First-principles data

When a 2D sheet of CdGeBr$_{2}$Cl$_{4}$ is calculated with optB88-vdW (remark: doubtful: it includes the strain energy of another functional's geometry), the alloy formation energy referenced to the corresponding CdGeBr$_{6}$ and CdGeCl$_{6}$ sheets is 0.806 meV atom⁻¹.